We ran r2SCAN meta-GGA on rhombohedral LiScSe2 (space group R-3m, no. 166) (remark: without LO-TO splitting) and found that its top zone-centre optical mode is 318 cm-1.

When monoclinic CaPb5Br12 (space group C2/m, no. 12) is calculated with r2SCAN+rVV10 (remark: has imaginary modes; without LO-TO splitting), the top zone-centre optical mode is 198 cm-1.

We ran r2SCAN meta-GGA on rhombohedral NaNdS2 (space group R-3m, no. 166) (remark: without LO-TO splitting) and found that its top zone-centre optical mode is 264 cm-1.

We ran r2SCAN+rVV10 on Ca3SbP (space group Pnma) (remark: without LO-TO splitting) and found that its top zone-centre optical mode is 314 cm-1.

We ran r2SCAN+U on PdCrF6 (space group P-1) (remark: without LO-TO splitting) and found that its top zone-centre optical mode is 539 cm-1.

We ran r2SCAN meta-GGA on ThCr2Si2-type LaIr2Si2 (remark: without LO-TO splitting) and found that its top zone-centre optical mode is 404 cm-1.

We ran r2SCAN meta-GGA on Ca2BiO4 (space group Pbam) (remark: has imaginary modes; without LO-TO splitting) and found that its top zone-centre optical mode is 496 cm-1.

We ran r2SCAN meta-GGA on orthorhombic CaNiGe2 (space group Cmcm, no. 63) (remark: without LO-TO splitting) and found that its top zone-centre optical mode is 276 cm-1.

When monoclinic Bi3ScMo2O12 (space group C2/c, no. 15) is calculated with r2SCAN meta-GGA (remark: without LO-TO splitting), the top zone-centre optical mode is 910 cm-1.

When monoclinic C20H12MnN2O4 (space group C2/c, no. 15) is calculated with r2SCAN+rVV10 (remark: without LO-TO splitting), the top zone-centre optical mode is 3202 cm-1.

When monoclinic NH4VO(PO4)·H2O (space group P2_1, no. 4) is calculated with r2SCAN+U+rVV10 (remark: without LO-TO splitting), the top zone-centre optical mode is 3536 cm-1.

We ran PBEsol+U on rhombohedral CoMnO3 (space group R-3, no. 148) (remark: without LO-TO splitting) and found that its top zone-centre optical mode is 630 cm-1.

When LiAuI4 (space group P21/c) is calculated with r2SCAN+rVV10 (remark: without LO-TO splitting), the top zone-centre optical mode is 232 cm-1.

We ran r2SCAN meta-GGA on hexagonal hafnium metal (Hf) (space group P6_3/mmc, no. 194) (remark: without LO-TO splitting) and found that its top zone-centre optical mode is 107 cm-1.

We ran r2SCAN+U on monoclinic NbVO4 (space group P2/c, no. 13) (remark: without LO-TO splitting) and found that its top zone-centre optical mode is 805 cm-1.

When orthorhombic KCuHfSe2S (space group Cmcm, no. 63) is calculated with r2SCAN meta-GGA (remark: without LO-TO splitting), the top zone-centre optical mode is 319 cm-1.

When orthorhombic Ba2CuF6 (space group Cmce, no. 64) is calculated with r2SCAN meta-GGA (remark: without LO-TO splitting), the top zone-centre optical mode is 524 cm-1.

When hexagonal SrGa3Al9O19 (space group P6_3/mmc, no. 194) is calculated with r2SCAN meta-GGA (remark: without LO-TO splitting), the top zone-centre optical mode is 854 cm-1.

We ran r2SCAN meta-GGA on rhombohedral Ba2MgC6O6N6 (space group R-3, no. 148) (remark: without LO-TO splitting) and found that its top zone-centre optical mode is 1569 cm-1.

We ran r2SCAN meta-GGA on triclinic HoMoO4Br (space group P-1, no. 2) (remark: without LO-TO splitting) and found that its top zone-centre optical mode is 965 cm-1.

When tetragonal CZGeSe (Cu2ZnGeSe4) (space group I-4, no. 82) is calculated with r2SCAN meta-GGA (remark: without LO-TO splitting), the top zone-centre optical mode is 256 cm-1.

We ran r2SCAN meta-GGA on Zr3TaC4 (space group Cmmm) (remark: without LO-TO splitting) and found that its top zone-centre optical mode is 708 cm-1.

We ran r2SCAN+rVV10 on rhombohedral SbSiSe3 (space group R-3, no. 148) (remark: without LO-TO splitting) and found that its top zone-centre optical mode is 542 cm-1.

We ran r2SCAN meta-GGA on tetragonal Ag2CdSiS4 (space group I-42m, no. 121) (remark: without LO-TO splitting) and found that its top zone-centre optical mode is 505 cm-1.